Simulation summary

r²SCAN predicts that a Zn atom (bonded to 4 O; 3.32 Å from the defect) at interstitial H (charge -1; as H on metal; nearest metals Zn at 1.7 Å, Zn at 1.7 Å, Zn at 2.6 Å, Zn at 2.8 Å and Zn at 3.3 Å) in amorphous InGaZnO4 (remark: not checked against measurements; a learned potential made the glass; usually not the lowest form at this charge; includes a lasting rearrangement of the glass; without the cell's charged background, about 0.2 eV higher per unit of positive charge; with the core hole its sign may differ) has an initial-state Zn 1s binding-energy shift (relative to its element's mean in the defect-free film) of 0.08 eV and an initial-state Zn 1s binding-energy shift (relative to the same atom without the defect) of 0.00 eV.